Calculated properties

a free-standing (001) film of 6 cation layers cut from tetragonal (P42/nmc) ZrO2, indexed on a 3.6 × 3.6 × 5.2 Å cell, with 2 H2O taken up on each face per 26 Å² cell
functional: r²SCAN on r²SCAN+rVV10 geometries
remark: not checked against measurements
E(parent bulk) − E(monoclinic P21/c bulk): 79.8 meV per cation